{"formula": "SiTe", "sg": "Cmc21, no. 36", "case": "+1.5% [001] uniaxial strain", "xc": "r2SCAN+rVV10", "mean transverse strain [%]": -0.171}